DFT results

The band of the rock of CH3 bonded to C (mixed with the rock of CH2 bonded to two C; rock of CH2 bonded to C and Si; the 3rd highest in wavenumber of 3 such; one mode per cell) at the reacting site after the step Si-H* + Si(nPr)Cl3 → Si-Si(nPr)Cl2* + HCl on hydrogen-terminated silicon (100)-(2×1) with one hydrogen atom at each end of every dimer (cell covering 1.2 square nanometres) was studied in rev-vdW-DF2 (remark: not checked against measurements; the product may have lower forms), where its IIR per cell (E ⊥ surface) equals 1.4 km/mol. The band of the scissor of NH2 bonded to Si (the higher in wavenumber of 2 such; 4 modes per cell) on α-cristobalite SiO2(101) slab bearing 4.9 NH2 per square nanometer of surface (cell covering 1.6 square nanometres) was studied in rev-vdW-DF2 (remark: not checked against measurements; one of several forms of this termination), where its IIR per cell (E ⊥ surface) equals 98 km/mol.